First-principles data

- molybdenum ditelluride, freestanding sheet, 180°-twisted bilayer with Te in the hollow position: rev-vdW-DF2 bilayer E_bind per unit area 0.289 J m-2
- CdHgZn2S4 in P3m1, trigonal, superlattice, 1/1 stacking: PET-MAD-S 1.6+D3(BJ) (machine-learned potential) bulk modulus K 66 GPa